hybrid DFT (HSE06) predicts that tetragonal Pd1 Ru1 Ti4 (space group P4/mmm) has a calculated band gap of 0.00 eV.

HISS predicts that tetragonal Ag1 Ca10 Cu1 (space group I4/mmm) has a calculated band gap of 0.00 eV.

hybrid DFT (HSE06) predicts that CuGaBr4 (space group C2) has a calculated band gap of 3.50 eV.

M08-SO predicts that hexagonal Ag1 O2 Y1 (space group P6<sub>3</sub>/mmc) has a calculated band gap of 6.60 eV.